Simulation summary

isotropic Eliashberg theory in PBEsol predicts that LaAlGe$_{2}$ [P$\bar{3}$m1, no. 164] has an isotropic Migdal–Eliashberg critical temperature of 2.8 K.
As measured, ZrGe2 (Cmcm) has a superconducting temperature of 0.3 K (oC12 (ZrSi2)). isotropic Eliashberg theory in r²SCAN predicts that ZrGe2 [Cmcm] has an isotropic Migdal–Eliashberg critical temperature of 0.0 K.
isotropic Eliashberg theory in r²SCAN gives PrPd₂Ga₃ [#191] an isotropic Migdal–Eliashberg critical temperature of 1.3 K.
isotropic Eliashberg theory in r²SCAN gives LiCu$_{2}$Si [Fm$\bar{3}$m, no. 225] an isotropic Migdal–Eliashberg critical temperature of 0.0 K.